When the initially clean (10$\bar{1}$0) surface of GaN after 1.0 N per nm² have each been replaced by 3 Cl (lateral cell area of 0.99 nm²) is calculated with RPBE//r2SCAN+rVV10, the ΔE$_{vac}$ vs. the unmodified surface (referenced to the potential deep in the slab) is 1.20 eV.